Computed values

When ordered Mg0.25Hg0.25Zn0.5Te in I-42m is calculated with r2SCAN+rVV10, the density is 5.81 g/cm³, the energy above competing phases is 18 meV/atom and the cohesive energy is 2.54 eV/atom.